Al₃Zr in I4/mmm, free-standing (101) nanofilm (thickness 0.83 nm), D0₂₃ structure, symmetric Al-terminated slab of 17 layers, cut 0.49 Å above the next Al atomic plane, T = 300 K, transport direction [010] by PBEsol on rescaled r2SCAN geometries (remark: not checked against measurements) => conductance per unit width in the ballistic limit (Fermi energy shifted by -0.2 eV) 4.56 G₀/nm, conductance per unit width in the ballistic limit (Fermi energy shifted by -0.1 eV) 3.91 G₀/nm, conductance per unit width in the ballistic limit (Fermi energy shifted by +0.1 eV) 4.43 G₀/nm, conductance per unit width in the ballistic limit (Fermi energy shifted by +0.2 eV) 4.38 G₀/nm
Ta2Si in I4/mcm, free-standing 0.39 nm thick (101) film, 6 atomic layers, both faces Ta-terminated and cut 0.34 Å above the next Si layer, 300 K, current along [1-1-1] by PBEsol + non-self-consistent spin-orbit coupling on rescaled r2SCAN geometries (remark: not checked against measurements) => conductance per unit width in the ballistic limit (Fermi energy shifted by -0.2 eV) 3.06 G₀/nm, conductance per unit width in the ballistic limit (Fermi energy shifted by -0.1 eV) 2.71 G₀/nm, conductance per unit width in the ballistic limit (Fermi energy shifted by +0.1 eV) 2.05 G₀/nm, conductance per unit width in the ballistic limit (Fermi energy shifted by +0.2 eV) 1.95 G₀/nm
MoP in P6̄m2, free-standing (112̄0) nanofilm (thickness 0.65 nm), 4 atomic planes, ordered array of 5.6 H adatoms per nm² on the upper surface, at 300 K, current flow in the [11̄00] direction by RPBE on rescaled r2SCAN geometries (remark: not checked against measurements; functionals differ widely on its moments) => conductance per unit width in the ballistic limit (Fermi energy shifted by -0.2 eV) 2.42 G₀/nm, conductance per unit width in the ballistic limit (Fermi energy shifted by -0.1 eV) 2.93 G₀/nm, conductance per unit width in the ballistic limit (Fermi energy shifted by +0.1 eV) 2.84 G₀/nm, conductance per unit width in the ballistic limit (Fermi energy shifted by +0.2 eV) 3.34 G₀/nm
TiN in Fm-3m, free-standing 1.06 nm thick (100) film, 5 atomic layers, with 5.6 Cl atoms/nm² adsorbed in an ordered layer on the top face, 300 K, current along [011] by RPBE on rescaled r2SCAN geometries (remark: not checked against measurements) => conductance per unit width in the ballistic limit (Fermi energy shifted by -0.2 eV) 12.8 G₀/nm, conductance per unit width in the ballistic limit (Fermi energy shifted by -0.1 eV) 13.6 G₀/nm, conductance per unit width in the ballistic limit (Fermi energy shifted by +0.1 eV) 16.0 G₀/nm, conductance per unit width in the ballistic limit (Fermi energy shifted by +0.2 eV) 16.6 G₀/nm
NbAs in I41md, free-standing 1.13 nm thick (112) film, 10 atomic layers, unlike faces with the top one Nb-terminated, with 3.2 Cl atoms/nm² adsorbed in an ordered layer on the top face, 300 K, current along [1-10] by r2SCAN (remark: not checked against measurements; magnetic here, unlike the bulk, perhaps spuriously; functionals differ widely on its moments; very sensitive to the Fermi level) => conductance per unit width in the ballistic limit (Fermi energy shifted by -0.2 eV) 1.71 G₀/nm, conductance per unit width in the ballistic limit (Fermi energy shifted by -0.1 eV) 0.981 G₀/nm, conductance per unit width in the ballistic limit (Fermi energy shifted by +0.1 eV) 1.65 G₀/nm, conductance per unit width in the ballistic limit (Fermi energy shifted by +0.2 eV) 2.91 G₀/nm
Al₃Ir in P6₃/mmc, free-standing (101̄0) nanofilm (thickness 0.83 nm), 7 atomic planes, both outermost planes Al, [0001] transport at 300 K by PBEsol + non-self-consistent spin-orbit coupling on rescaled r2SCAN geometries (remark: not checked against measurements) => ballistic conductance normalised to width 1.57 G₀/nm, Sharvin conductance per unit area 0.146 ×10¹⁵ S/m², ballistic G/A as a fraction of the bulk value 0.387, σ/σ_bulk (same constant τ) 0.239
TaN in Fm3̄m, free-standing (100) nanofilm (thickness 1.32 nm), 6-layer slab at 300 K, current in the [011] direction by PBEsol on rescaled r2SCAN geometries (remark: not checked against measurements) => ballistic conductance normalised to width 21.2 G₀/nm, Sharvin conductance per unit area 1.25 ×10¹⁵ S/m², ballistic G/A as a fraction of the bulk value 0.751, σ/σ_bulk (same constant τ) 0.597
OsSi in Pm3̄m, free-standing (111) nanofilm (thickness 2.97 nm), 35 atomic planes, both outermost planes Si, [12̄1] transport at 300 K by RPBE on rescaled r2SCAN geometries (remark: not checked against measurements) => ballistic conductance normalised to width 15.4 G₀/nm, Sharvin conductance per unit area 0.397 ×10¹⁵ S/m², ballistic G/A as a fraction of the bulk value 0.815, σ/σ_bulk (same constant τ) 0.563
TiSi₂ in Fddd, free-standing (010) nanofilm (thickness 1.24 nm), a < b < c, 18 atomic layers thick, both surfaces Si-terminated and cut 0.72 Å above the next Ti layer, ordered Cl adlayer of 4.9 atoms/nm² on the top surface, transport along [100] at 300 K by PBEsol on rescaled r2SCAN geometries (remark: not checked against measurements) => conductance per unit width in the ballistic limit (Fermi energy shifted by -0.2 eV) 8.39 G₀/nm, conductance per unit width in the ballistic limit (Fermi energy shifted by -0.1 eV) 7.99 G₀/nm, conductance per unit width in the ballistic limit (Fermi energy shifted by +0.1 eV) 6.33 G₀/nm, conductance per unit width in the ballistic limit (Fermi energy shifted by +0.2 eV) 6.20 G₀/nm
W₂N in I4₁/amd, free-standing (100) nanofilm (thickness 0.43 nm), 2-layer slab at 300 K, current in the [010] direction by RPBE on rescaled r2SCAN geometries (remark: not checked against measurements) => ballistic conductance normalised to width 6.39 G₀/nm, Sharvin conductance per unit area 1.14 ×10¹⁵ S/m², ballistic G/A as a fraction of the bulk value 1.29, σ/σ_bulk (same constant τ) 1.18
HfSi₂ in Cmcm, free-standing (001) nanofilm (thickness 1.82 nm), 10-layer slab at 300 K, current in the [100] direction by r2SCAN (remark: not checked against measurements) => conductance per unit width in the ballistic limit (Fermi energy shifted by -0.2 eV) 7.70 G₀/nm, conductance per unit width in the ballistic limit (Fermi energy shifted by -0.1 eV) 7.47 G₀/nm, conductance per unit width in the ballistic limit (Fermi energy shifted by +0.1 eV) 5.10 G₀/nm, conductance per unit width in the ballistic limit (Fermi energy shifted by +0.2 eV) 3.76 G₀/nm
CoSi₂ in Fm3̄m, free-standing (100) nanofilm (thickness 1.24 nm), 9 atomic layers thick, Si-terminated top and bottom, top side covered with 7.1 ordered O adatoms per nm², current in the [001] direction at 300 K by r2SCAN (remark: not checked against measurements; magnetic here, unlike the bulk, perhaps spuriously) => ballistic conductance normalised to width 8.98 G₀/nm, Sharvin conductance per unit area 0.561 ×10¹⁵ S/m², ballistic G/A as a fraction of the bulk value 0.708, σ/σ_bulk (same constant τ) 0.507, majority-spin fraction of the ballistic conductance 52 %, fraction of the adsorbate-free film's ballistic conductance along the same lattice direction 0.610
Ru in P63/mmc, free-standing 2.99 nm thick (0001) film, 14 atomic layers, with 7.9 F atoms/nm² adsorbed in an ordered layer on the top face, 300 K, current along [11-20] by r2SCAN (remark: not checked against measurements) => conductance per unit width in the ballistic limit (Fermi energy shifted by -0.2 eV) 48.9 G₀/nm, conductance per unit width in the ballistic limit (Fermi energy shifted by -0.1 eV) 50.0 G₀/nm, conductance per unit width in the ballistic limit (Fermi energy shifted by +0.1 eV) 51.7 G₀/nm, conductance per unit width in the ballistic limit (Fermi energy shifted by +0.2 eV) 52.0 G₀/nm
WC in P6̄m2, free-standing (0001) nanofilm (thickness 0.71 nm), 5 atomic layers thick, W-terminated top and bottom, top side covered with 6.8 ordered N adatoms per nm², current in the [112̄0] direction at 300 K by RPBE on rescaled r2SCAN geometries (remark: not checked against measurements) => ballistic conductance normalised to width 5.86 G₀/nm, Sharvin conductance per unit area 0.635 ×10¹⁵ S/m², ballistic G/A as a fraction of the bulk value 2.31, σ/σ_bulk (same constant τ) 2.07, fraction of the adsorbate-free film's ballistic conductance along the same lattice direction 1.12
Co in P6₃/mmc, free-standing (112̄0) nanofilm (thickness 1.1 nm), 9-layer slab at 300 K, current in the [0001] direction by RPBE on rescaled PBEsol geometries (remark: not checked against measurements; a lower magnetic state may have been missed) => ballistic conductance normalised to width 14.9 G₀/nm, Sharvin conductance per unit area 1.02 ×10¹⁵ S/m², ballistic G/A as a fraction of the bulk value 0.764, σ/σ_bulk (same constant τ) 0.796, majority-spin fraction of the ballistic conductance 44 %
NiAl in Pm-3m, free-standing 5.06 nm thick (110) film, 25 atomic layers, 300 K, current along [1-10] by PBEsol on rescaled r2SCAN geometries (remark: not checked against measurements) => ballistic conductance normalised to width 58.9 G₀/nm, Sharvin conductance per unit area 0.901 ×10¹⁵ S/m², ballistic G/A as a fraction of the bulk value 0.874, σ/σ_bulk (same constant τ) 0.794